Calculated properties

Calculations on NiSnTeO₆ (#163) with r2SCAN+U shifted to the HSE06 gap yield a static index of refraction (electronic only) of 2.03, an ion-clamped dielectric constant of 4.14, a refractive index at 589 nm of 2.10, a long-wavelength refractive-index anisotropy of 0.063, a birefringence Δn at 589 nm of 0.059 and a lowest photon energy with direct absorption coefficient α_dir ≥ 1 μm⁻¹ of 2.97 eV.
Calculations on Ba₂SrPd₄Bi₃ (#115) with r2SCAN+rVV10 yield a real dielectric function ε_1(633 nm) of 3.2 and an imaginary part of the dielectric constant at a wavelength of 633 nm of 11.
Calculations on Y₅Bi₃ (#62) with r2SCAN+rVV10 yield a net magnetization of 0.00 μB/atom.
Calculations on the 121Sb Mössbauer resonance in La₂Ir₃CuSb₄ (#115) with DFT-r2SCAN yield a mean IS (vs. InSb) of 2.09 mm/s.
With DFT-r2SCAN, we obtain for RhAuZn₂ (#139) a PDOS(E_F) of rhodium 4d orbitals per eV per atom of Rh of 0.33, a PDOS(E_F) of gold 5d orbitals per eV per atom of Au of 0.036 and a PDOS(E_F) of zinc 3d orbitals per eV per atom of Zn of 0.008.
With DFT-r2SCAN, we obtain for Y₂ScAg (#44) a colour parameter L* of 77, a redness (a*) of -5, a CIELAB yellow-blue coordinate b* of 2 and a metric chroma C*_ab of 5.
Calculations on YBiTe₃ (#160) with r2SCAN+rVV10 yield a minimum Y–Te interatomic distance of 3.00 Å and a minimum Bi–Te interatomic distance of 3.03 Å.
Calculations on CsAgBrCl (P4/nmm) with r2SCAN+rVV10 shifted to the HSE06 gap yield a lowest photon energy with direct absorption coefficient α_dir ≥ 1 μm⁻¹ of 4.07 eV, a calculated blueshift of the absorption onset from the bandgap of 0.91 eV, a lowest photon energy with direct absorption coefficient α_dir ≥ 10 μm⁻¹ of 4.68 eV, an absorption coefficient at 589 nm from direct transitions of 0.00 per μm and an ideal solar cell efficiency η (thickness L = 0.5 μm, direct absorption) of 0.0 %.
Calculations on Na₃Zn₂SbO₆ (#12) with r2SCAN + SOC yield a spin-splitting energy ΔE (VB) of 0.00 meV, a k-linear spin-splitting coefficient of the valence band of 0.00 eV Å, a spin splitting Δ_CB of 0.00 meV and a conduction-band spin-splitting coefficient α of 0.00 eV Å.
With DFT-r2SCAN, we obtain for Al2SeO6 (Pnnm) a Pugh ratio (K/G) of 1.50, a v_l of 8.65 km/s, a v_t of 5.14 km/s, a v_m of 5.69 km/s, a θ_D of 802 K and a minimum lattice thermal conductivity of 2.4 W m⁻¹ K⁻¹.
Calculations on Ba2SrBiO6 (P21/c) with DFT-r2SCAN yield a G of 36.1 GPa, a Young's modulus E of 95.7 GPa, a negative ratio of transverse to axial strain of 0.32, a mass per unit volume of 6.40 g/cm³, a bulk modulus −V(∂P/∂V) of 90.3 GPa and an elastic anisotropy (universal index) of 0.49.
Calculations on CaRu₂Sb₃ (#63) with DFT-r2SCAN yield a mean Bader effective charge Q_B of Ca of 1.39 e, a mean Bader effective charge Q_B of Ru of -0.50 e and a mean Bader effective charge Q_B of Sb of -0.13 e.
With r2SCAN+rVV10, we obtain for the 119Sn Mössbauer spectrum of Rb2Sn2SeS2 (C2/m) an isomer shift at Sn nuclei (CaSnO₃ or SnO₂ standard) of 2.97 mm/s, a Mössbauer quadrupole splitting of tin of 0.66 mm/s, an EFG V_zz (Sn) of -7.71 ×10²¹ V/m² and a tin electric field gradient (EFG) asymmetry parameter of 0.43.
With DFT-HSE06, we obtain for RbCeAgS₃ (#63) a calculated E_g of 1.89 eV.
Calculations on ThCu₄Al₈ (#139) with DFT-r2SCAN yield a density of states at the Fermi level of 0.36 per eV per atom.
With DFT-HSE06, we obtain for TlBaBr₃ (#63) a calculated E_g of 4.42 eV.